We ran PET-OMat-S (machine-learned potential) on Cd8TeS3Se4 (#160) and found that its formation energy is -0.60 eV per atom.